{"compound": "amorphous 64.6SnO2–22Al2O3–13.4ZnO (mol%)", "method": "r2SCAN+rVV10", "remark": "a learned potential made the glass", "density (d) [g/cm^3]": 5.452, "modulus of elasticity [GPa]": 137, "average cation coordination number": 5.25, "avg. bond length [angstrom]": 1.980, "ΔEf [eV/atom]": -2.21}
{"compound": "amorphous 80.8SnO2–15.5ZnO–3.6Ga2O3 (mol%)", "method": "r2SCAN+rVV10", "remark": "a learned potential made the glass", "density (d) [g/cm^3]": 6.375, "modulus of elasticity [GPa]": 123, "average cation coordination number": 5.56, "avg. bond length [angstrom]": 2.047, "ΔEf [eV/atom]": -1.74}
{"compound": "amorphous 71.8ZrO2–28.2Al2O3 (mol%)", "method": "r²SCAN", "remark": "a learned potential made the glass", "ε(0)": 16.3}
{"compound": "amorphous 96.9SiO2–3.1Na2O (mol%)", "method": "r2SCAN with HSE06's shift", "remark": "a learned potential made the glass", "calculated Tauc band gap [eV]": 7.68, "RI at 633 nm": 1.471}
{"compound": "amorphous Si50Te50", "method": "r2SCAN with HSE06's shift", "remark": "a learned potential made the glass; this method failed a lab check: Tauc gap, between like materials", "calculated Tauc band gap [eV]": 1.00}
{"compound": "amorphous 50.6HfO2–34.5TiO2–14.9Nb2O5 (mol%)", "method": "r2SCAN with HSE06's shift", "remark": "a learned potential made the glass", "calculated Tauc band gap [eV]": 4.21, "RI at 633 nm": 2.193}
{"compound": "a-Si37Sb20Te43", "method": "r2SCAN+rVV10", "remark": "a learned potential made the glass", "density (d) [g/cm^3]": 4.617, "modulus of elasticity [GPa]": 25.5, "mean coordination number (MCN)": 2.99, "avg. bond length [angstrom]": 2.593, "ΔEf [eV/atom]": 0.0691}
{"compound": "amorphous 67.5HfO2–18.3La2O3–14.2BaO (mol%)", "method": "r²SCAN", "remark": "a learned potential made the glass", "ε(0)": 18.6}
{"compound": "amorphous Co78Nb15P7", "method": "r²SCAN", "remark": "a learned potential made the glass", "density (d) [g/cm^3]": 8.660, "mean coordination number (MCN)": 12.4, "avg. bond length [angstrom]": 2.567, "ΔEf [eV/atom]": -0.00899}
{"compound": "amorphous 42.5La2O3–50.7TiO2–6.7Y2O3 (mol%)", "method": "r²SCAN", "remark": "a learned potential made the glass", "ε(0)": 23.0}
{"compound": "amorphous 61.1SiO2–22.9Y2O3–11.1La2O3–4.9Sc2O3 (mol%)", "method": "r²SCAN", "remark": "a learned potential made the glass", "formation energy E_f [eV/atom]": -3.409}
{"compound": "a-Si17S66Se17", "method": "r²SCAN", "remark": "a learned potential made the glass", "ε(0)": 4.83}
{"compound": "amorphous 43.9In2O3–34.5ZnO–21.6WO3 (mol%)", "method": "r²SCAN", "remark": "a learned potential made the glass", "ε(0)": 17.3}
{"compound": "amorphous 49.3Ta2O5–25.4GeO2–25.4TiO2 (mol%)", "method": "r2SCAN with HSE06's shift", "remark": "a learned potential made the glass", "calculated Tauc band gap [eV]": 4.55, "RI at 633 nm": 2.071}
{"compound": "a-Sb5Se95", "method": "r2SCAN with HSE06's shift", "remark": "a learned potential made the glass", "RI at 1550 nm": 2.723}
{"compound": "amorphous 46Al2O3–43.8HfO2–10.2TiO2 (mol%)", "method": "r2SCAN with HSE06's shift", "remark": "a learned potential made the glass", "calculated Tauc band gap [eV]": 4.46, "RI at 633 nm": 1.870}
{"compound": "amorphous Zn56In44 oxide", "method": "r²SCAN", "remark": "a learned potential made the glass", "ε(0)": 15.1}
{"compound": "a-Ga17Te77Se6", "method": "r2SCAN with HSE06's shift", "remark": "a learned potential made the glass", "RI at 1550 nm": 4.244}
{"compound": "amorphous 80.2La2O3–19.8SiO2 (mol%)", "method": "r²SCAN", "remark": "a learned potential made the glass", "ε(0)": 24.5}
{"compound": "amorphous 52ZrO2–33SrO–15SiO2 (mol%)", "method": "r2SCAN+rVV10", "remark": "a learned potential made the glass", "density (d) [g/cm^3]": 4.545, "modulus of elasticity [GPa]": 85.6, "average cation coordination number": 5.96, "avg. bond length [angstrom]": 2.238, "ΔEf [eV/atom]": -3.47}
{"compound": "amorphous 95.3HfO2–4.7Al2O3 (mol%)", "method": "r²SCAN", "remark": "a learned potential made the glass", "ε(0)": 17.9}
{"compound": "a-Si14Sb6Te80", "method": "r2SCAN with HSE06's shift", "remark": "a learned potential made the glass; this method failed a lab check: Tauc gap, between like materials", "calculated Tauc band gap [eV]": 0.740}
{"compound": "amorphous Fe67Co17P11W5 alloy", "method": "r²SCAN", "remark": "a learned potential made the glass", "density (d) [g/cm^3]": 8.357, "mean coordination number (MCN)": 12.5, "avg. bond length [angstrom]": 2.572, "ΔEf [eV/atom]": 0.0135}
{"compound": "amorphous Hf80Zr11Mg9 oxynitride with 35% N", "method": "r2SCAN with HSE06's shift", "remark": "a learned potential made the glass", "calculated Tauc band gap [eV]": 3.49, "RI at 633 nm": 2.345}
{"compound": "a-As23S69Se8", "method": "r2SCAN with HSE06's shift", "remark": "a learned potential made the glass; this method failed a lab check: Tauc gap, between like materials", "calculated Tauc band gap [eV]": 2.16}
{"compound": "a-Hf0.57Al0.26Zr0.17O1.16N0.474", "method": "r2SCAN+rVV10", "remark": "a learned potential made the glass", "density (d) [g/cm^3]": 7.779, "modulus of elasticity [GPa]": 169, "average cation coordination number": 5.69, "avg. bond length [angstrom]": 2.076, "ΔEf [eV/atom]": -2.97}
{"compound": "amorphous 67.4HfO2–27.4SiO2–5.3Al2O3 (mol%)", "method": "r²SCAN", "remark": "a learned potential made the glass", "ε(0)": 13.0}
{"compound": "amorphous Fe62B20Zr18", "method": "r²SCAN", "remark": "a learned potential made the glass", "density (d) [g/cm^3]": 7.085, "avg. bond length [angstrom]": 2.588, "ΔEf [eV/atom]": -0.0339}
{"compound": "amorphous Al67Si25Hf8 oxide", "method": "r²SCAN", "remark": "a learned potential made the glass", "ε(0)": 8.13}
{"compound": "amorphous 32.4La2O3–52.9SiO2–9.6Ta2O5–5.1Al2O3 (mol%)", "method": "r²SCAN", "remark": "a learned potential made the glass", "formation energy E_f [eV/atom]": -3.334}
{"compound": "amorphous 61.5SnO2–18.3Ga2O3–20.1WO3 (mol%)", "method": "r2SCAN with HSE06's shift", "remark": "a learned potential made the glass", "calculated Tauc band gap [eV]": 3.45, "RI at 633 nm": 2.028}
{"compound": "a-Si58C37H5 (2.605 g/cc)", "method": "r²SCAN", "remark": "a learned potential made the glass", "ε(0)": 14.4}